First-principles data

| Compound | Symmetry | Case | Method | Result |
|---|---|---|---|---|
| tetragonal SrNi4In2 | I4/mcm | (101) surface, d_slab = 8.3 Å | DFT-r2SCAN | ⟨d_NN⟩ 2.501 Å; separation of the film's two opposite outermost atomic planes 7.554 Å; shortest interatomic distance d_min 2.258 Å |
| tetragonal Y3Ag2In | P4/mmm | (110) surface, d_slab = 5.1 Å | r2SCAN+SOC | electronic density of states near the Fermi level (within about 0.2 eV) 1.315 states/eV per atom |
| trigonal Sc3Zn2Ga | P-3m1 | (11-20) surface, d_slab = 4.7 Å | DFT (LDA) | electronic density of states near the Fermi level (within about 0.2 eV) 1.419 states/eV per atom |
| CaZrMn4Si4 | P4/mmm | - | PBEsol+DMFT | largest persistent d-electron local moment in the paramagnet 2.113 μ_B; largest equal-time local magnetic moment of any d shell 2.700 μ_B |